With LDA, we obtain for 1T-SnSe2 in P-3m1 (+1% uniaxial strain along [1-100]) (remark: without LO-TO splitting) a top zone-centre optical mode of 242 1/cm.

Calculations on PdSr2O3 in Immm with PET-OMat-S (machine-learned potential) (remark: without LO-TO splitting) yield a top zone-centre optical mode of 593 1/cm.